Calculated properties

At the r²SCAN level, an H atom (of a hydroxyl; nearest O at 0.970 and 2.33 Å; its O has Ga at 2.00 Å (which has 6 O), In at 2.17 Å (4 O)) at interstitial H (charge -1; as a hydroxyl; nearest metals In at 2.6 Å, Ga at 2.6 Å, Ga at 2.8 Å, In at 2.8 Å and In at 3.1 Å) in a-InGaZnO (In:Ga:Zn = 10:1:1) (remark: such values missed their lab check, which had only other elements; a learned potential made the glass; it may ionize in a larger cell; metals trap two of the electrons, and in HSE06 such forms are almost never as stable as charge +1; includes a lasting rearrangement of the glass) shows a C_Q(²H) of 0.288 MHz and an asymmetry ηQ of the quadrupole coupling tensor of 0.06.
According to HISS, an O vacancy with added 2 H near the interface of amorphous Al2O3 on amorphous InGa3Zn2O8 (0.4 Å into the amorphous Al2O3 from interface 2) (remark: one site in one model; shallow levels aren't counted; the passivant doesn't stay bonded at the defect; includes a wider rearrangement of the stack) has a stable charge state at the VBM of amorphous InGa3Zn2O8 of 4 e and a charge state of lowest formation energy at the conduction band minimum of amorphous InGa3Zn2O8 of 2 e.